DFT results

SrKBr3 in R-3, #148, selenium atom occupying a bromine lattice site, Se doping level: 16.7% by r2SCANh → calculated widest gap near the Fermi level 3.083 eV, calculated gap between filled and empty levels 1.798 eV, net spin moment of the cell 1 μB, largest spin moment on one atom 0.523 μB